First-principles data

H2MnO2, neutral point defect V_O in a sheet, periodic cell with 35 atoms; HSE06 (remark: not the ground state; doubtful); ionisation energy: 3.02 eV
orthorhombic ordered Sr0.5Ca0.5H2(100) slab (Pmn21), t_film = 3.7 Å; PBE; ionisation energy: 5.09 eV
monoclinic ordered W0.5Mo0.5S0.5Te1.5 (Cm), ultrathin sheet, 3L; vdW-DF-cx (remark: doubtful); ionisation energy: 5.21 eV
SnGeO4 (P21212), (010) surface, 10.2 Å film; PBE+D3(BJ); ionisation energy: 7.25 eV
Ge5SiP6 (Cm), sheet, 2 layers; LDA; ionisation energy: 5.10 eV
monoclinic AlGaNP(010) slab (Cm), t_film = 3.5 Å; PBEsol; ionisation energy: 5.82 eV
CsI, (110)-oriented film, approx. thickness 10 Å, Tl instead of the outermost Cs; PBEsol; ionisation energy: 5.69 eV
monoclinic ordered In0.4Ga0.2Al0.4P(010) slab (Cm), t_film = 8.0 Å; HSE06@PBE; ionisation energy: 5.93 eV
tetragonal GaLaSrO4(100) slab (I4mm), t_film = 5.8 Å; PBE; ionisation energy: 4.06 eV
rhombohedral ordered Mg0.2Zn0.8S0.2Se0.8(11-20) slab (R3m), t_film = 8.1 Å; BLYP; ionisation energy: 5.58 eV
rhombohedral AlLaH6(11-20) slab (R-3m), t_film = 16.1 Å; PBE; ionisation energy: 5.38 eV
ZrO2 (P42/nmc), (100) surface, 5.4 Å film; PBE0@PBE; ionisation energy: 6.52 eV
tetragonal LaOBiS2 (P4/nmm), ultrathin sheet, 1-layer-thick film; HSE06@PBE; ionisation energy: 5.41 eV
monoclinic ordered GeS0.5Te0.5(010) slab (Cm), t_film = 4.0 Å; r²SCAN; ionisation energy: 5.21 eV
alpha-SnO (P4/nmm), sheet, 3 layers; LDA; ionisation energy: 4.33 eV [measured: SnO (P4/nmm): ionisation energy 4.65 eV (film, p-type, measured in air, photoelectron spectroscopy in air)]
monoclinic AlIn2PAs2(010) slab (Cm), t_film = 6.2 Å; PBE+D3(BJ); ionisation energy: 5.16 eV
orthorhombic ordered Si0.5Ge0.5(100) slab (Ama2), 3.9 Å film with H-terminated surfaces; r²SCAN; ionisation energy: 5.14 eV
monoclinic Sb2SeTe2 (Cm), ultrathin sheet, 2L; r²SCAN+rVV10 (remark: doubtful); ionisation energy: 5.19 eV
A-type Lu2O3(0001) slab (P-3m1), t_film = 5.7 Å; HSE06@PBE; ionisation energy: 7.93 eV
rhombohedral InNaO2(10-10) slab (R-3m), t_film = 5.7 Å; HSE06@PBE; ionisation energy: 7.07 eV
cubic RbBH4(001) slab (F-43m), t_film = 7.0 Å; PBE+D3; ionisation energy: 6.58 eV
rhombohedral ordered PbS0.5Se0.5(11-20) slab (R-3m), t_film = 8.5 Å; PBEsol; ionisation energy: 4.66 eV
wurtzite AlSb(11-20) slab, t_film = 10.9 Å; PBEsol; ionisation energy: 5.01 eV [measured: AlSb (phase not stated): ionisation energy 5.22 eV (photothreshold)]
trigonal B2PSb(11-20) slab (P3m1), t_film = 3.5 Å; revPBE; ionisation energy: 5.05 eV